First-principles data

Ni3GaN (Pm-3m); PBE; lattice constant a: 3.784 Å; density: 7.965 g/cm³; mean distance to the nearest neighbour: 2.049 Å; mean distance from Ni to its 2 nearest neighbours: 1.892 Å
LiAg3Be4P4 (I4mm); optB88-vdW (remark: doubtful: it includes the strain energy of another functional's geometry); energy of mixing from LiBeP and AgBeP in the P4/nmm structure: 0.116 meV/atom